Crystal & Space group & Method & Remark & Formation energy per atom [eV atom⁻¹] \\
\hline
tetragonal intermetallic MgScAl$_{6}$ & P4/mmm & SOGGA11 & - & -0.21 \\
trigonal C$_{8}$Si$_{5}$W$_{3}$ & P3m1 & DFT (r2SCAN) & - & 0.11 \\
orthorhombic Zr$_{2}$NiSi$_{2}$ (zirconium nickel silicide) & Immm & DFT (LDA) & doubtful: it includes the strain energy of another functional's geometry & -0.96 \\
hexagonal intermetallic Sc$_{3}$Ir$_{2}$Cd$_{3}$ & P$\bar{6}$2m & r2SCAN+SOC & - & -0.63 \\
Au5NiAs & P4/mmm & DFT (r2SCAN) & - & 0.18 \\
trigonal ordered InSe$_{0.5}$S$_{0.5}$ & P$\bar{3}$m1 & rev-vdW-DF2 & - & -0.54 \\
SnTiSe4 & C2/m & SCAN+rVV10 & doubtful: it includes the strain energy of another functional's geometry & -0.75 \\
trigonal Zr$_{2}$TiVS$_{8}$ (zirconium titanium vanadium sulfide) & P$\bar{3}$m1 & r2SCAN+D3(BJ) & - & -1.54 \\
Li2HgSiSe4 & I-42m & MACE-MPA-0 (machine-learned potential) & - & -0.72 \\
orthorhombic Br$_{3}$OV & Aem2 & MS1 & doubtful: it includes the strain energy of another functional's geometry & -1.21 \\
orthorhombic intermetallic MnAu$_{2}$In & Pmmm & SevenNet-0 (machine-learned potential) & - & -0.09 \\
NbV4Rh5 & P4/mmm & DFT-PBEsol & - & -0.39 \\